crystal & space group & system & method & remark & result \\
\hline
GaInO$_4$Zn & R3m & Mn on the In site ($\mathrm{Mn_{In}}$), ordered cell, defect charge +1, 2S = 3 & HSE & its small supercell probably lowers the symmetry & d_Mn–O (4 nearest O) 1.96 Å; Mn–O stretching force constant for the 4 nearest O neighbors 3.4 eV/Å²; 5th shortest Mn–O interatomic distance 1.96 Å; Mn–O stretching force constant for the 5th nearest O atom 3.2 eV/Å²; 6th shortest Mn–O interatomic distance 1.98 Å; Mn–O stretching force constant for the 6th nearest O atom 2.7 eV/Å² \\
m-HfO$_2$ & - & Mn on the Hf site ($\mathrm{Mn_{Hf}}$), defect charge -2, spin magnetic moment 5 μ$_B$ & HSE & - & 7th shortest Mn–O interatomic distance 2.42 Å; Mn–O stretching force constant for the 7th nearest O atom -0.7 eV/Å² \\